Simulation summary

When copper on the manganese site in tetragonal Ga5Mn2 [P4/mbm, no. 127] (1 out of 12) is calculated with r2SCAN, the ΔE_sub is 0.96 eV.
When iodine on the sulfur site (site 6 of 7) in monoclinic ordered WS1.75Te0.25 [Pm, no. 6] (1 out of 28) is calculated with HSE06+D3(BJ), the ΔE_sub is 2.66 eV.
When nitrogen on the oxygen site (next to 4 Nd) in tetragonal Nd2O7Ru2 [I41/amd, no. 141] (1 out of 28) is calculated with PBEsol, the ΔE_sub is 3.97 eV.
When Fe substituting for Mo (15-fold site) in Mo4Ni3 [Cmmm] (1 in 16) is calculated with LDA (remark: doubtful: it includes the strain energy of another functional's geometry), the ΔE_sub is 0.56 eV.
When indium on the cadmium site (next to 4 Se) in monoclinic ordered Cd0.6Zn0.4Se0.4Te0.6 [Cm, no. 8] (1 out of 9) is calculated with HSE06 (remark: doubtful: it includes the strain energy of another functional's geometry), the ΔE_sub is 1.21 eV.
We ran HSE06 on mercury on the indium site in tetragonal InPt2ScSr [I-4m2, no. 119] (1 out of 5) and found that its ΔE_sub is 0.58 eV.
We ran HSE06 on aluminum on the silicon site (next to 3 Ge and 1 Si) in triclinic Ge2Si2Sn3 [P1, no. 1] (1 out of 8) and found that its ΔE_sub is -0.07 eV.
We ran PET-MAD-S 1.6+D3(BJ) (machine-learned potential) on vanadium on the niobium site in layered LiNbO2 (1 out of 8) and found that its ΔE_sub is 0.36 eV.
We ran r²SCAN+SOC on iridium on the ruthenium site in hexagonal AlN2RuTi4 [P-6m2, no. 187] (1 out of 4) (remark: doubtful: it includes the strain energy of another functional's geometry) and found that its ΔE_sub is -0.81 eV.
We ran r2SCAN on scandium on the calcium site in tetragonal Al4Ca [I4/mmm, no. 139] (1 out of 9) and found that its ΔE_sub is 0.95 eV.
When silver on the palladium site in A15 PdV3 [Pm-3n, no. 223] (1 out of 8) is calculated with AM05 (remark: doubtful: it includes the strain energy of another functional's geometry), the ΔE_sub is 1.62 eV.
When arsenic on the oxygen site (site 3 of 3) in monoclinic O6Si2Zr [C2/c, no. 15] (1 out of 24) is calculated with r²SCAN-L (remark: doubtful: it includes the strain energy of another functional's geometry), the ΔE_sub is 6.66 eV.
We ran PET-OMat-S (machine-learned potential) on tungsten on the titanium site in cubic CuTi3 [Pm-3m, no. 221] (1 out of 24) and found that its ΔE_sub is 0.20 eV.
When Co substituting for Pd (next to 2 Au and 10 Pd) in Pd7Au [Fm-3m] (1 in 28) is calculated with r2SCAN (remark: doubtful), the ΔE_sub is -0.39 eV.
When Ge substituting for In (next to 3 As and 1 P) in In2Al4P3As3 [P3m1] (1 in 8) is calculated with r2SCAN, the ΔE_sub is 1.26 eV.
When hafnium on the yttrium site in CrB-type SiY [Cmcm, no. 63] (1 out of 16) is calculated with r2SCAN, the ΔE_sub is 0.69 eV.
When P substituting for Ag in AgAlTe2 [I-42d] (1 in 8) is calculated with HSE06, the ΔE_sub is 2.72 eV.
When oxygen on the nitrogen site in hexagonal Hf4N2SZn [P-6m2, no. 187] (1 out of 8) is calculated with HSE06 (remark: doubtful: it includes the strain energy of another functional's geometry), the ΔE_sub is -0.42 eV.
When Cd substituting for Tl (12-fold site) in AgTl3Te2 [P21/c] (1 in 12) is calculated with r2SCAN, the ΔE_sub is 0.84 eV.
When boron on the carbon site in monoclinic AgCNS (1 out of 8) is calculated with PBEsol, the ΔE_sub is 0.44 eV.
We ran PBEsol on rhenium on the strontium site in tetragonal O3SrTi (1 out of 8) and found that its ΔE_sub is 10.59 eV.
We ran PBEsol on hafnium on the niobium site in tetragonal Au2Nb [I4/mmm, no. 139] (1 out of 9) and found that its ΔE_sub is -0.96 eV.
We ran HSE06 on gallium on the aluminum site (14-fold site) in tetragonal Al3Ni2Pt [P4/mmm, no. 123] (1 out of 12) (remark: doubtful: it includes the strain energy of another functional's geometry) and found that its ΔE_sub is 0.54 eV.
We ran r²SCAN+D3(BJ) on Cl substituting for Te (6-fold site) in Bi3Te2S [P-3m1] (1 in 12) and found that its ΔE_sub is -0.54 eV.